When Ca2HfZrS6 [Pmc21] is calculated with DFT-LDA (remark: doubtful: it includes the strain energy of another functional's geometry), the energy of mixing ΔE_mix (reference states: CaZrS3 and CaHfS3, both in space group Pnma) is 0.256 meV atom⁻¹.